Calculated properties

PBEsol ΔSCF on r2SCAN+rVV10 geometries run on (101) face of alpha-cristobalite SiO₂ carrying 4.9 hydroxyls per square nanometre as single silanols, In atom (in CH4InO; bonded to O and C, and to 2 O of the surface) of the adsorbed product of the step O-InMe2* + H2O → O-InMe(OH)* + CH4 (earlier: InMe3 binds at O-H and loses Me as CH4), coverage 0.61 per nm² (remark: its lab check passed, but had no case like this; its calibration, in a metal, may not carry over; the product may have lower forms) finished: In 3d5/2 core-electron binding energy (CEBE) from the adsorbate-free substrate's vacuum level on a scale anchored to one measured line = 451.03 eV
r2SCAN-D4//ωB97X-D3(BJ) run on the gas-phase dissociative ionization e⁻ + InF3(thf) → InF3 + THF⁺ + 2 e⁻, thf: tetrahydrofuran (remark: not checked against measurements) finished: 0 K thermochemical limit for the reaction = 10.25 eV
r2SCAN + SOC run on intermetallic Li₃Zn₂Sn₄ (P6₃/mmc, #194), r2SCAN structure finished: ⟨vF⟩ = 6.35 ×10⁵ m/s
ωB97M-V//ωB97X-D3(BJ) run on reaction AlBr⁺(g) → Al⁺(g) + Br(g) (remark: not checked against measurements) finished: dissociation energy (T = 0 K) = 1.09 eV
B3LYP-D4/C-PCM run on first intermediate in the aqueous cleavage of the Ge-Si bond of Ge(SiH3)(OH)2-SiH3 (a cluster model of SiGe) by water (helped by F⁻), 3 further explicit waters, etchant at 1 mol/L, associative path; at this point: adduct finished: Ge-Si bond distance (bond to the leaving group) = 2.401 angstrom
DFT-r2SCAN run on amorphous In₂O₃ (a-In₂O₃), In atom (bonded to 6 O; 3.64 Å from the defect) at interstitial H (charge -1; as H on metal; nearest metals In at 1.9 Å, In at 2.0 Å, In at 2.9 Å, In at 3.0 Å and In at 3.2 Å) (remark: such values missed their lab check, which had only other elements; a learned potential made the glass; usually not the lowest form at this charge; the sign means little, as η is near 1) finished: ¹¹⁵In quadrupolar coupling constant C_Q = 196 MHz, ηQ = 0.92
ωB97X-D3(BJ) run on gaseous SMe⁻, singlet, anion of: methanethiyl radical finished: sum of Hirshfeld atomic charges in the CH₃ group = -0.24 e, S partial atomic charge (Hirshfeld) = -0.76 e
PBEsol on rescaled r2SCAN geometries run on Mo3Si (Pm-3n), H trapped at a vacancy of Mo (remark: not checked against measurements) finished: log₁₀ cv for 50% H trapping at 100 °C (cv in vacancies per host atom) = -15.4, log₁₀ cv for 50% H trapping at 400 °C (cv in vacancies per host atom) = -8.6, log₁₀ cv for 50% H trapping at 800 °C (cv in vacancies per host atom) = -5.4
DD-RSH-CAM run on CuAu-ordered Ga₀.₅Al₀.₅As, P dopant on a Ga site, an ordered alloy finished: upper limit of the stable charge-state range = 2 e, lower end of the stable charge-state range = -1 e
LAK on r2SCAN geometries run on low-density a-InGaZnO₄ (ρ = 5.24 g/cm³), O atom (bonded to 1 In and 2 Ga; 3.87 Å from the defect) at interstitial H (charge -1; as a hydroxyl; nearest metals Zn at 2.5 Å, In at 2.7 Å, In at 2.7 Å, Zn at 3.1 Å and In at 3.3 Å) (remark: such values missed their lab check; a learned potential made the glass; it may ionize in a larger cell; metals trap two of the electrons, and in HSE06 such forms are almost never as stable as charge +1; includes a lasting rearrangement of the glass) finished: ¹⁷O C_Q = 4.54 MHz
r2SCAN with HSE06 band edges run on polar orthorhombic ZrO₂, Si dopant on an O site, on the 4a site with 3 Zr + 1 O neighbours at a mean 2.23 Å (remark: such peaks were too low in GaN) finished: Eem (radiative h⁺ capture, initial charge +2) = 2.08 eV
HSE06 on r2SCAN geometries run on amorphous 1:1:2 indium-gallium-zinc oxide, Zn atom (neighbours O at 1.94, 1.98 and 2.12 Å; H at 1.66 Å; nearest metal Zn at 2.89 Å; 1.66 Å from the defect) at an O vacancy holding one H (charge +1; as H on metal; the missing O was bonded to 1 Ga and 2 Zn; nearest metals Zn at 1.7 Å, Zn at 1.8 Å, Ga at 2.6 Å, Zn at 3.1 Å and Ga at 3.2 Å) (remark: such values missed their lab check; a learned potential made the glass) finished: zinc-67 quadrupolar coupling C_Q = 20.1 MHz, ηQ = 0.68
DFT-HSE06 run on one N atom replacing one O atom in amorphous In-Zn oxide (In:Zn atomic ratio 1:5), at an O site originally bonded to Zn at 1.98 Å, Zn at 2.01 Å, In at 2.16 Å, In at 2.23 Å, Fermi level at the conduction band minimum, against ½N2 and ½O2 (remark: a learned potential made the glass; not checked against measurements, and a related check on crystals missed; a single hole may be bound too weakly; one site in one model) finished: ΔEf (charge 0) = 4.75 eV
r2SCAN+rVV10 run on tetragonal (P42/nmc) Hf0.5Zr0.5O2 with Ge on 25% of the cation sites, stress-free, one quasi-random Hf12Zr12Ge8O64 cell (remark: this method missed its lab check; the tetragonal cell is distorted, and is tetragonal only on average; the cell is held, and may deform if free) finished: ⟨ε^S⟩, static relative permittivity = 27.1, lowest principal low-frequency permittivity at constant strain, electronic plus ionic = 17.0, ε2^S (static, ε1^S ≤ ε2^S ≤ ε3^S, principal values) = 28.7, greatest principal value of the static relative permittivity tensor at zero strain change = 35.7
B3LYP-D4/C-PCM run on the second intermediate in the aqueous cleavage of the Si-O bond of Si(OH)3-OSiH3 (a cluster model of SiO2) by NH2OH (by its O), 3 further explicit waters, etchant at 1 mol/L, associative path; at this point: adduct finished: Si-O bond distance (bond to the leaving group) = 1.900 angstrom
rev-vdW-DF2 run on splitting of surface-bound C₆H₆ into surface-bound cyclo[CCHCHCHCHCH] and one H adatom on the (111) face of iridium finished: TS C···H distance (bond cleavage) = 1.58 angstrom, magnitude of the TS imaginary frequency with the slab atoms held fixed = 874 cm⁻¹, Q_ads^TS (Bader, net) = -0.13 e, ZPE(TS) − ZPE(reactant state) = -0.17 eV
RPBE on r2SCAN geometries run on Zr atom dissolved interstitially in amorphous WN, relaxed from the largest voids, mean over sites (remark: the same calculation in r2SCAN missed its lab check; a learned potential made the glass; single hops understate the barrier to diffusion) finished: lowest hopping barrier (single jump) = 1.46 eV, formation energy of the saddle-point configuration of the lowest-barrier hop, with μ_Zr = E(bulk Zr) = -0.51 eV
LC-ωPBE-D3(BJ)/SMD//B3LYP-D4 run on aqueous cleavage of the Y-O bond of Y(OH)2(H2O)-OSi(OH)3 (a cluster model of a silicate of Y) by water, 3 further explicit waters, in pure water, hydrolysis (remark: this method missed its lab check; the change with temperature is unreliable; the metal has fewer neighbors than in many solids, so may react far more easily than its film; the metal may hold too few waters; ωB97M-V's barriers on metals are below measured ones; forms with a further bridge, which can be much lower, were left out) finished: log10 k (Eyring, per bond, k in s⁻¹, 80 °C, pure water) = 5.9, log10 k (Eyring, per bond, k in s⁻¹, 160 °C, pure water) = 6.9
r2SCAN+rVV10 run on β-Si3N4(0001) with 6.0 NH2 and 6.0 NH per nm², band of the antisymmetric Si-N stretch of NH bonded to two Si (mixed with the rock of NH2 bonded to Si; one mode per cell) at the reacting site after the step N-H* + Hf(NEtMe)4 → N-Hf(NEtMe)3* + HNEtMe, 1.5 nm² cell (remark: the product may have lower forms) finished: average length of the bonds undergoing the stretching vibration = 1.708 angstrom, Cartesian IFC between the bonded atoms in the bond direction = 20.7 eV/Å², weight of the assigned motion in the band = 33 %
DFT-r2SCAN run on w-AlN, Al vacancy complexed with a B dopant on an Al site, in its lowest form at each charge (remark: not checked against measurements) finished: relaxation volume in charge state -2 with the Fermi level at the valence band maximum = -4.9 Å3, relaxation volume at charge -2, Fermi level at the bottom of the conduction band = -18.4 Å3, dE_f/dε_∥ ((001) biaxial strain, tension positive, charge state -2, EF = E_VBM) = -151 meV/%, strain sensitivity of the defect formation energy under [100] uniaxial tensile stress, signed minimum over orientations (q = -2, Fermi level at VBM) = -83 meV/%, upper limit over orientations of the formation energy vs. tensile strain slope, uniaxial stress along [100], charge -2, Fermi energy at the valence band edge = -32 meV/%
transition-state theory on rev-vdW-DF2//r2SCAN+rVV10 run on bare Cu(111), tetrakis(dimethylamido)hafnium adsorbed on a full inhibitor layer of ethanol (bound by EtOH → C2H5O* + ½ H2; 4.7 per nm²), 1.48 nm² cell, gas at 10 Pa (remark: not checked against measurements; with estimated vibrations) finished: log10 of the equilibrium fractional coverage by the intact molecule at 250 °C, ignoring reactions = -10.9
a collision-limit estimate on ωB97M-V//PBE0-D3(BJ) run on gas-phase reaction BCl3(py) → BCl3 + pyridine, py: pyridine (remark: not checked against measurements) finished: upper-bound log10 k(p→∞) at 200 °C, with k in s⁻¹ = 6.2, upper-bound log10 k(p→∞) at 300 °C, with k in s⁻¹ = 8.3, upper-bound log10 k(p→∞) at 400 °C, with k in s⁻¹ = 9.8
transition-state theory on r2SCAN+rVV10 run on amorphous silicon oxycarbide with 9% C and no H (modelled as Si42C10O64), one Cl2 molecule, at one cell's bottleneck, in a ring of 9 Si and 9 O atoms, centred 2.43 Å from the nearest atom of the undisturbed glass, closest contact Cl to O 2.63 Å (remark: not checked against measurements; the glass is a bond-switching model; for the intact gas, which may also react with the glass; uncertain by an order of magnitude or more; a real film may be far more permeable) finished: cell-specific log10 permeability (mol/(m s Pa), dilute gas, T = 200 °C) = -23.6, cell-specific log10 permeability (mol/(m s Pa), dilute gas, T = 400 °C) = -21.4, cell-specific log10 permeability (mol/(m s Pa), dilute gas, T = 900 °C) = -18.9
optB88-vdW//rev-vdW-DF2 run on Ta(C2H4)(CH3)3Cl adsorbed on Al-terminated Al3Ta(110) (remark: the same calculation in rev-vdW-DF2 missed its lab check) finished: reaction energy to form it from solid tantalum and gaseous CH₄, HCl and H₂ = 2.23 eV